| formula | system | method | remark | lowest formation energy plus long-range migration barrier (charge +1) [eV] |
|---|---|---|---|---|
| H interstitial in low-density amorphous InGaZnO<sub>4</sub> (4.75 g/cm³) | 168-atom sample no. 7, Fermi level at the conduction band minimum, against ½H2 | HISS | a learned potential made the glass; the activation energy is too high, to judge by measurements | 0.74 |
| H_i in a-In-Si-O (In:Si = 5:1) | 155-atom sample no. 6, Fermi level at the conduction band minimum, against ½H2 | HSE06 hybrid DFT | a learned potential made the glass; the activation energy is too high, to judge by measurements on In-Ga-Zn oxides | 0.15 |
| H_i in a-In-Si-O (In:Si = 14:1) | 152-atom sample no. 3, Fermi level at the conduction band minimum, against ½H2 | HSE06 (relaxed in HSE06) | a learned potential made the glass; the activation energy is too high, to judge by measurements on In-Ga-Zn oxides | -0.30 |
| H at an interstitial site in amorphous In-Ga-Zn oxide (In:Ga:Zn = 3:1:2 at. ratio) | mean over samples, Fermi level at the conduction band minimum, against ½H2 | r2SCAN meta-GGA | a learned potential made the glass; the activation energy is too high, to judge by measurements | -0.23 |